DFT results

Formula	Space group	System	Method	Longest distance from Pt to its first shell of neighbours [Å]	Strain normal to the (001) plane [%]
monoclinic NiPt2CoSi4	Pm	under biaxial strain of +4.5% in the (001) plane	DFT-PBE	2.895	-4.201